Simulation summary

Calculations on VFeF6 (P42/mcm) with PBE+U yield a mean atomic volume of 11.1 Å³ per atom.

Calculations on Mo3Co3Ge2Si (P-6) with DFT-PBEsol yield a mean atomic volume of 12.9 Å³ per atom.